## rutile MgF2 (P42/mnm), Mo on Mg's site
DD-RSH-CAM results
remark: less sure for a partly filled d or f shell; the host's gap may be too wide
(2+/+) CTL above the VBM: 5.40 eV
(2+/+) CTL below the CBM: 8.80 eV
(+/0) CTL above the VBM: 10.46 eV
donor ionization energy (+/0): 3.75 eV
(0/2-) CTL above the VBM: 12.95 eV
(0/2-) CTL below the CBM: 1.26 eV

## gas-phase dissociation BCl3(NHMe2) → BCl2(NHMe2) + Cl
CCSD(T)//ωB97X-D3(BJ) results
remark: not checked against measurements
0 K bond dissociation energy: 4.96 eV

## vapor-phase oxidative addition (OA) step Ru(C6H6) + SiH4 → RuH(C6H6)(SiH3)
PW6B95-D3(BJ)//ωB97X-D3(BJ) (ωB97X-V for some structures) results
remark: the same calculation in ωB97M-V missed its lab check on transition metals' reaction enthalpies
enthalpy change of the reaction at 298 K: -164.6 kJ mol⁻¹

## melt-quenched amorphous InGaZnO4 (quench rate 270 K/ps), O atom (bonded to 2 In and 1 Ga; to 2 In, 1 Ga and 1 Zn without the defect; 3.29 Å from the defect) at an O vacancy (charge 0; the missing O was bonded to 1 In, 1 Ga and 1 Zn; nearest metals Zn at 1.3 Å, Ga at 2.0 Å, In at 2.4 Å, Ga at 3.2 Å and Ga at 3.5 Å)
LAK on r2SCAN geometries results
remark: such values missed their lab check; a learned potential made the glass
¹⁷O C_Q: -3.32 MHz